Calculated properties

ωB97M-V//ωB97X-D3(BJ) gives the gas-phase dissociative ionization e⁻ + Hf(SiCl3)(NMe2)3 → Hf(SiCl3)(NMe2)2⁺ (rearranged) + NMe2 + 2 e⁻ (remark: not checked against measurements) an Eth (thermochemical, 0 K) of 9.52 eV. r²SCAN+rVV10 predicts that the band of the symmetric W-O stretch of O bonded to three W (one mode per cell) at the reacting site after the step MoO2Cl2 → MoOCl2* + O* on bare W(110) (1.1 nm² cell) (remark: not checked against measurements; the product may have lower forms) has an IR intensity per cell with the field normal to the surface of 1.6 km/mol. r²SCAN on r²SCAN+rVV10 geometries gives one N2 molecule in amorphous SiO_x network with stoichiometry x = 1.5 (represented by Si44O66) (lowest-energy interstitial site of one cell, centre 3.05 Å from the nearest pristine host atom, shortest contact with the host N···O 2.95 Å) (remark: not checked against measurements; the glass is a bond-switching model) an insertion energy (from the gas phase, negative when bound) of -0.06 eV. HSE06 + one-dimensional multiphonon theory gives a zinc substitutional on silicon (Zn_{Si}) in 3C-silicon carbide (net spin moment: 2 μB for charge 0, 1 μB for charge -1) (remark: the carrier changes its orbital on the way; from an extrapolated curve; other routes probably dominate; such values missed their lab check badly, and real capture can be far faster) a hole capture cross-section σp at room temperature via direct multiphonon emission, defect charge q = -1 before capture of 7e-16 cm², a hole capture cross-section σp at 150 K via direct multiphonon emission, defect charge q = -1 before capture of 9.2e-16 cm², a hole capture cross-section σp at 450 K via direct multiphonon emission, defect charge q = -1 before capture of 8e-16 cm², a Cp (300 K, direct multiphonon capture, defect charge q = -1 before capture) of 6.2e-09 cm³/s and a local Arrhenius activation energy of the cross-section for capturing a hole at charge -1, near 300 K of 0.00 eV. RPBE//rev-vdW-DF2 gives the reaction Si3H8* → SiH3SiH2* + SiH3* on Ni-terminated δ-Ni2Si(100) (axes b < a < c) precovered with 2.9 CH2CHCH2 per nm² (1.05 nm² cell) (remark: the layer rearranges into a higher form than its reference, and a lower one may exist; an adsorbate has partly split; it may split as it lands) an activation energy from the adsorbed reactant of 0.72 eV. HSE06 on r²SCAN geometries gives an In atom (neighbours O at 2.12, 2.14, 2.20, 2.20, 2.21 and 2.25 Å; nearest metal In at 3.19 Å; 5.07 Å from the defect) at an O vacancy with one H 4.2 Å away (charge 0; as H on metal; the missing O was bonded to 2 In and 1 Ga; the metals nearest to the vacant site are Ga at 1.9 Å, Zn at 1.9 Å, Zn at 2.3 Å, In at 3.1 Å and Ga at 3.8 Å) in amorphous In-Ga-Zn oxide (In:Ga:Zn = 1:3:2) (remark: a learned potential made the glass; this form is never the stable one in HSE06) a s contribution to the local spin moment in the PAW sphere of 0.003 electrons, a p spin population ρp inside the atom's PAW sphere of 0.002 electrons and a d-orbital spin population in the atom's PAW sphere of 0.001 electrons. RPBE on rescaled r²SCAN geometries gives an isolated 2.94 nm thick (0001) slab of ditantalum nitride (P-3m1, trigonal) (atomic layers: 18, termination: Ta on N (both surfaces), as-cut outer layer spacing: 1.26 Å) (remark: this method missed its lab check on elements' work functions) an electron work function of 4.74 eV. rev-vdW-DF2//r²SCAN+rVV10 gives the reaction HBr(g) → Br(surface) + 1/2 H2(g) on bare Pd(111) following bromine adsorption, 5.1 × 10¹⁴ cm⁻² Br added (surface unit cell of 0.79 nm²) (remark: r2SCAN+rVV10 missed its lab check; its electronic state is in doubt; r2SCAN+rVV10's magnetism here may be an artefact) a coverage-averaged reaction energy, 0 → this coverage of -1.36 eV. RPBE//rev-vdW-DF2 predicts that the surface step Si3H8* + Br* → SiH3SiH2SiH2* + HBr* on the Si-terminated (112) surface of tetragonal WSi2 with 6.4 pre-adsorbed Br per nm² (1.24 nm² surface supercell) (remark: the layer has a lower arrangement that the search missed; the barrier may be too high, as the path starts above the reactants' lowest state; the surface itself rearranges; the layer rearranges into a higher form than its reference, and a lower one may exist) has a difference in gas-referenced transition-state energy between the covered and clean surfaces (covered − clean) of 2.57 eV. rev-vdW-DF2 on r²SCAN+rVV10 geometries predicts that the reaction Zn-O + HCl → Zn-Cl + H-O of one molecule with one Zn-O bond in vitreous ZnSnO3 (for one 2.01 Å bond chosen for a low-energy transition state, attacked Zn bonded to 4 O, leaving O bonded to 2 Sn and 1 Zn at 98° and 132° to that bond) (remark: the same calculation in r2SCAN+rVV10 missed its lab check on reaction energies; a learned potential made the glass; other bonds change too; the search is unsure in glasses with a metal; the molecule falls apart with no barrier; includes a lasting rearrangement of the glass) has an overall reaction energy from the free gas molecule and guest-free glass to the product (negative if downhill) of 0.43 eV. ωB97M-V//r²SCAN+rVV10 gives the reaction Hf* + 4 F* + 2 CO(g) → HfF4(CO)2(g) at the added Hf atom (originally bonded to 6 F) on HfF4 (100) with one HfF4 unit added (surface unit cell of 1.52 nm²) (remark: not checked against measurements) an overall reaction energy, normalised to the number of atoms removed of 1.60 eV. DFT-r2SCAN predicts that an O atom (bonded to 3 In and 1 Zn; 2.79 Å from the defect) at an O vacancy holding two H (charge 0; as two H on metals; the missing O was bonded to 3 In; nearest metals In at 2.0 Å, In at 2.1 Å, In at 2.2 Å, In at 3.3 Å and Zn at 3.3 Å) in amorphous In-Zn-O with In:Zn = 5:1 (remark: such values missed their lab check; a learned potential made the glass) has a ¹⁷O quadrupolar coupling constant C_Q of 2.85 MHz and an EFG tensor asymmetry of 0.21. harmonic transition-state theory on r²SCAN+rVV10//rev-vdW-DF2 gives the Ir(CH2CHCH2)3* + O* → Ir(CH2CHCH2)2(CH2CHCH)* + OH* step on the (100) surface of Ir (remark: the same calculation in rev-vdW-DF2 missed its lab check on barriers; a lower path, on which other bonds change too, may exist) a log10 of the forward rate constant in s⁻¹ at 200 °C, per site at unit coverages of 11.1, a log10 of the forward rate constant in s⁻¹ at 300 °C, per site at unit coverages of 11.4, a log10 of the forward rate constant in s⁻¹ at 400 °C, per site at unit coverages of 11.7 and a log10 of the reverse reaction rate per site in s⁻¹ at unit coverages and 300 °C of -24.4. r²SCAN+rVV10 gives Co-for-Hf substitution in a freestanding 1T-phase HfSe2 monolayer (remark: such values missed their lab check) a (-/2-) CTL above the VBM of 1.03 eV, a (-/2-) CTL below the CBM of -0.07 eV and a vacuum-aligned ε(-1/-2) of -4.87 eV. DFT-HSE06 gives a complex of a barium substitutional on hafnium and a tantalum substitutional on hafnium (Ba_{Hf}–Ta_{Hf}) in baddeleyite-type hafnium oxide (net spin moment: 1 μB for charge -2, 2 μB for charge -3) (remark: the spin is unsure; the pair isn't bound at some charges; from an extrapolated curve; such barriers missed their lab check, and real ones can be far lower) a Marcus electron-capture barrier, q = -2 of 0.16 eV. r²SCAN with HSE06 band edges gives a strontium substitutional on indium (Sr_{In}) in InAl7N8 (Cm, monoclinic) (alloy with ordered site occupancies) (remark: this method missed its lab check) a highest stable charge state of 1 e and a lowest stable charge state of -1 e. r²SCAN ΔSCF on HSE06 geometries gives an O atom (bonded to 2 Al at 1.79 to 1.80 Å and 1 Zn at 1.92 Å; bonded to the added Zn; 2.4 Å into the amorphous Al2O3 from the interface) at Zn on Al's site (charge -1; 2.1 Å into the amorphous Al2O3 from the interface) in a stack of amorphous Al2O3 film on amorphous InGaZn4O7 (remark: atoms' shifts narrowly missed their lab check; one small model of the interface) an O 1s BE shift vs. the same atom without the defect of -1.00 eV. DD-r²SCAN predicts that Mo on C's site in C (Fd-3m) (in its lowest form at each charge) has a lowest principal elastic dipole moment at charge -1 and EF = Ev (positive sign: defect expands the lattice) of 40.1 eV, an elastic dipole tensor, middle principal component, q = -1, EF at VBM, positive if the defect expands the lattice of 40.1 eV and a largest principal value of the elastic dipole tensor in charge state -1 with the Fermi level at the VBM (positive for lattice expansion) of 47.3 eV. G0W0@ωB97X-D3(BJ)//ωB97X-D3(BJ) predicts that gaseous TaCl4(NEtMe) (name: tetrachloro(ethylmethylamido)tantalum) (remark: not checked against measurements) has an ionization energy of occupied level 13, counted from the highest, degenerate levels grouped of 16.0 eV, an ionization energy of occupied level 14, counted from the highest, degenerate levels grouped of 16.9 eV, an ionization energy of occupied level 15, counted from the highest, degenerate levels grouped of 17.3 eV, an ionization energy of occupied level 16, counted from the highest, degenerate levels grouped of 20.4 eV, an ionization energy of occupied level 17, counted from the highest, degenerate levels grouped of 22.7 eV and an ionization energy of occupied level 18, counted from the highest, degenerate levels grouped of 24.3 eV. rev-vdW-DF2 predicts that fluorine occupying one sulfur site in a single layer of 2H-WS2 in vacuum with both in-plane lattice constants expanded by 2% (remark: a lower bound, as the guest's own compounds aren't counted; not checked against measurements) has a formation energy of the neutral defect under W-rich conditions, with μ_F referenced to F2 gas of -1.21 eV and a formation energy of the neutral defect under S-rich conditions, with μ_F referenced to F2 gas of 0.02 eV. rev-vdW-DF2 gives Pt(CH3)2(CO)2 adsorbed on Si-terminated PtSi(011) (axes b < a < c) precovered with 2.5 H per nm² (1.58 nm² cell) (remark: it may split as it lands) a shortest Pt–Si bond length between adsorbate and surface of 2.36 Å, a shortest C–Si bond length between adsorbate and surface of 2.03 Å, a max. Pt-C bond length (adsorbate) of 2.18 Å and a max. C-O bond length (adsorbate) of 1.19 Å. ωB97X-D3(BJ) gives the gas-phase abstraction TS connecting the reactants TaCl5 + GeH3 to the products TaCl4 + GeH3Cl (on the doublet surface) a breaking Ta–Cl bond length of 2.40 Å, a Mayer bond index of the breaking Ta···Cl bond of 0.90, a length of the developing germanium–chlorine bond of 2.84 Å and a Mayer's bond order for the nascent germanium-chlorine bond of 0.20. LAK on r²SCAN geometries gives a Ga atom (neighbours O at 1.82, 1.83 and 1.88 Å; H at 1.63 Å; nearest metal Ga at 3.03 Å; 1.63 Å from the defect) at an O vacancy holding one H (charge -1; as H on metal; the missing O was bonded to 1 Ga and 2 Zn; nearest metals Ga at 1.7 Å, Zn at 2.0 Å, Zn at 2.3 Å, Zn at 2.8 Å and Ga at 3.6 Å) in amorphous Ga-Zn oxide (Ga:Zn = 1:1) (remark: such values missed their lab check; a learned potential made the glass; it may ionize in a larger cell; metals trap two of the electrons; the sign means little, as η is near 1) a gallium-71 quadrupolar coupling C_Q of -9.1 MHz and an EFG tensor asymmetry of 0.99. G0W0@ωB97X-D3(BJ)//ωB97X-D3(BJ) gives gaseous GeH2(SMe2) (name: (dimethyl sulfide)dihydridogermanium) an ionization energy of occupied level 7, counted from the highest, degenerate levels grouped of 15.6 eV, an ionization energy of occupied level 8, counted from the highest, degenerate levels grouped of 16.2 eV and an ionization energy of occupied level 9, counted from the highest, degenerate levels grouped of 16.8 eV. transition-state theory with Eckart tunneling on ωB97M-V//ωB97X-D3(BJ) gives gas-phase abstraction from WOF4 by SiH3 to form WOF3 and SiH3F (remark: not checked against measurements; a lower saddle may exist; strong spin-orbit coupling is left out) a log10 k_HPL at 100 °C (k in cm³/molecule/s) of -16.7, a log10 k_HPL at 200 °C (k in cm³/molecule/s) of -16.0, a log10 k_HPL at 300 °C (k in cm³/molecule/s) of -15.5 and a log10 k_HPL at 400 °C (k in cm³/molecule/s) of -15.1. PBEsol on HSE06 geometries predicts that a tungsten substitutional on titanium (W_{Ti}) in tetragonal strontium titanate (I4/mcm, tetragonal) (charge +1, spin 1/2, about C1 symmetry, nucleus: Ti with 6 O at 1.88 to 2.02 Å, 3.92 Å from the atom with the most spin) (remark: not checked against measurements; some of the distortion may be the host's own) has a CQ(⁴⁷Ti) of -4.19 MHz. r²SCAN+rVV10 gives Au on Sb's site in orthorhombic Sb2Se3 (Pnma) (on the 4c site with 6 Se neighbours at a mean 2.95 Å) a Q_Bader(Au), q = +4 of 0.22 e, a Q_Bader(Au), q = 0 of 0.15 e, a Q_Bader(Au), q = -1 of 0.11 e and a Q_Bader(Au), q = -2 of -0.02 e. r²SCAN+rVV10 predicts that a gain peak (mostly the Ge-H stretch of GeH3 bonded to Si; the higher in wavenumber of 2 such) in the infrared difference spectrum (after less before, reacting groups only, field normal to the surface, 20 cm-1 line width) of the step GeH4(g) → GeH3* + H* (at the two atoms of one dimer (bare Si and bare Sn)) on clean 2×1-reconstructed Si(001) surface (2.4 nm² supercell) (remark: not checked against measurements; the product may have lower forms) has an IR intensity gain per cell, expressed as a single line of equal peak height of 32 km/mol. r²SCAN+rVV10//rev-vdW-DF2 gives the reaction MoCp2Cl2* + BH2* → MoCp2Cl* + BH2Cl* on Mo(110) (remark: the same calculation in rev-vdW-DF2 missed its lab check; further bonds break past the saddle) an activation energy relative to the separately adsorbed reactants of 1.11 eV. DFT-r2SCAN predicts that zinc blende AlN co-doped with 16.7% Ga and 16.7% La on the cation sites (stress-free, Al32Ga8La8N48 SQS supercell, one configuration) (remark: the same calculation in HSE06 missed its lab check) has a calculated energy band gap (counting any defect levels) of 2.6 eV. RPBE on rescaled r²SCAN geometries predicts that sulfur at an interstitial site (S_{i}) in tantalum (Im-3m, cubic) (in equilibrium with S2 at 1 bar, compound phases excluded) (remark: not checked against measurements; beyond the dilute limit, so only a formal value) has a log10 of the equilibrium concentration of dissolved S in atoms per host atom at 100 °C of 1.3 and a log10 of the equilibrium concentration of dissolved S in atoms per host atom at 400 °C of -1.4. DFT-r2SCAN gives an O atom (bonded to 3 In and 1 Zn; 2.65 Å from the defect) at interstitial H (charge +1; as a hydroxyl; nearest metals In at 2.7 Å, Zn at 2.7 Å, Zn at 2.8 Å, In at 2.8 Å and In at 2.9 Å) in amorphous In-Ga-Zn oxide (In:Ga:Zn = 4:1:1) (remark: not checked against measurements; a learned potential made the glass; without the cell's charged background, about 0.2 eV higher per unit of positive charge; with the core hole its sign may differ) an O 1s binding energy shift without final-state effects, relative to the O average in the defect-free film of 0.55 eV and an initial-state contribution to the O 1s binding energy shift, referenced to the same atom with no defect present of 0.14 eV.